Simulation summary

According to DFT (r2SCAN), the (114) surface of Mn3Co4Al (I4/mmm) has a work function φ of 4.52 eV.
At the DFT (r2SCAN) level, BaIrAs2(001) surface (Cmcm, #63) shows a work function φ of 3.33 eV.
According to DFT (PBEsol), TiTaB3(010) surface (Cmcm, #63) has a work function φ of 4.48 eV.
According to DFT (r2SCAN), Hf3Si2N6(0001) surface (R-3m, #166) has a work function φ of 4.32 eV.
According to DFT (r2SCAN), the (0001) surface of Ti4Mn2CoSn (R-3m) has a work function φ of 4.35 eV.
At the DFT (r2SCAN) level, ScTi6Ru7(8-3-52) surface (R-3, #148) shows a work function φ of 3.67 eV.
According to DFT (r2SCAN), MoPt2-type VPt2(010) surface has a work function φ of 5.10 eV.
At the DFT (r2SCAN) level, W2Mo2C3(10-11) surface (P63/mmc, #194) shows a work function φ of 4.90 eV.